Computed values

According to PBEsol, fluorine at the Σ17 (530)[001] symmetric tilt boundary of bcc Mo (0.87 nm² per solute atom) (remark: only its sign in r2SCAN was checked against measurements) has a Δ(2γ_int) per solute atom in the Rice-Wang model, solute in the as-cleaved position (negative = embrittling) of -3.13 eV.
At the RPBE level, N at the coincidence boundary between Rh (111) and TiN (001) (one solute per 1.00 nm² of interface, lattice-matched at 16:11 surface cells with a 4.3° twist, mismatch strain of 2.4% and -0.8% taken up by TiN) (remark: the same calculation in r2SCAN missed its lab check; an idealized interface, with no sites tried inside the TiN) shows a change in Griffith work of interfacial separation per solute atom (Rice-Wang, negative if embrittling), solute on the TiN fracture surface of 0.10 eV.
At the PBEsol level, W in the symmetric tilt Σ3(112)/[1-10] GB of fcc Ir (0.72 nm² per solute atom) (remark: only its sign in r2SCAN was checked against measurements) shows a change in Griffith work of interfacial separation per solute atom (Rice-Wang, negative if embrittling), solute at the energetically preferred site on either fracture surface of -0.27 eV.
At the PBEsol level, Ru at the coincidence-type interphase boundary between (111)-oriented Cu and (0001)-oriented, Ta-terminated trigonal Ta2N (one solute per 0.72 nm² of interface, lattice-matched at 13:9 surface cells with a 13.9° twist, mismatch strain of -1.2% and -1.2% taken up by Ta2N) (remark: the same calculation in r2SCAN missed its lab check; an idealized interface, with no sites tried inside the Ta2N; the conductor would break within itself first) shows a change in Griffith work of interfacial separation per solute atom (Rice-Wang, negative if embrittling), solute on the Ta2N fracture surface of -0.07 eV.